Calculated properties

Task: estimate the r2SCAN result for Al4 Ge4 Lu1 Sr1 [No. 10].
Answer: density of states N(E) averaged over approximately E_F ± 0.2 eV 0.195 states/eV per atom

Task: estimate the PET-MAD-S 1.6 (machine-learned potential) result for Al1 B2 Ga1 N6 Sc2 [No. 8] (+2% uniaxial strain along [100]).
Answer: E_strain 2.436 meV/atom and σ (uniaxial, tension positive) 3.868 GPa